First-principles data

Q: What does DFT-r2SCAN give for an O vacancy holding one H (charge 0; as H on metal; the missing O was bonded to 2 In and 1 Zn; nearest metals In at 1.9 Å, Zn at 2.0 Å, In at 2.5 Å, Ga at 3.3 Å and In at 3.5 Å) in amorphous phase of In-Ga-Zn-O with 3:1:1 cation stoichiometry (remark: not checked against measurements; a learned potential made the glass; it may ionize in a larger cell; this form is never the stable one in HSE06)?
A: The root-mean-square width of the entire electron spin resonance spectrum arising from indium, gallium and hydrogen hyperfine interactions is 373.7 mT, the rms EPR linewidth ΔB$_{rms}$ (whole pattern, In, Ga and H hyperfine structure, top-contributing nucleus left out) is 30.1 mT and the spin participation ratio (as a fraction of a cell of about 170 atoms) is 0.041.

Task: estimate the HSE06 on r²SCAN geometries result for an O vacancy holding one H (charge 0; as H on metal; the missing O was bonded to 3 In; nearest metals In at 2.0 Å, In at 2.2 Å, In at 2.3 Å, Zn at 3.1 Å and In at 3.1 Å) in am-InGaZnO$_4$ (remark: not checked against measurements; a learned potential made the glass; the structure isn't a minimum in HSE06; it may ionize in a larger cell; this form is never the stable one in HSE06).
Answer: root-mean-square width of the entire electron spin resonance spectrum arising from indium, gallium and hydrogen hyperfine interactions 273.5 mT, rms EPR linewidth ΔB$_{rms}$ (whole pattern, In, Ga and H hyperfine structure, top-contributing nucleus left out) 83.7 mT and spin participation ratio (as a fraction of a cell of about 170 atoms) 0.051